DFT results

Compound, System, Theory, Remark, Nuclear quadrupole coupling constant C_Q of ¹⁷O [MHz], EFG asymmetry parameter η
amorphous InGaZnO4 cooled from the melt at 270 K/ps, "O atom (bonded to 2 Ga and 1 Zn; 2.99 Å from the defect) at an O vacancy holding two H (charge 0; as two H on metals; the missing O was bonded to 2 In and 1 Ga; nearest metals Ga at 1.8 Å, In at 2.3 Å, Zn at 2.8 Å, In at 2.9 Å and Zn at 3.5 Å)", DFT (r2SCAN), such values missed their lab check; a learned potential made the glass; includes a lasting rearrangement of the glass, 5.47, 0.57